DFT results

RPBE at r²SCAN's lattice gives C on O's site in HfZrO4 (Pc) (polar orthorhombic phase, Hf and Zr in alternate (001) planes, charge -2, at a 4-fold site of O, C1 symmetry) an interatomic distance d_C–Hf from the defect C, averaged over 2 adjacent Hf atoms of 2.118 Å.